{"compound": "melt-quenched amorphous InGaZnO₄ (quench rate 3 K/ps)", "system": "O atom (bonded to 2 In, 1 Ga and 1 Zn at 1.98 to 2.20 Å), defect-free, melt-quenched sample 1", "method": "LAK on r²SCAN geometries", "remark": "such values missed their lab check; a learned potential made the glass", "C_Q(¹⁷O) [MHz]": 3.86}